Q: What does OFR2 give for PdBaSi (space group P2₁3) (remark: doubtful: it includes the strain energy of another functional's geometry)?
A: The E_form is -0.78 eV atom⁻¹.

Task: estimate the GGA-PBEsol result for SnCuCoSc (space group F4̄3m).
Answer: frequency of the lowest Γ-point optical mode (negative values denote imaginary frequencies) 106.7 cm-1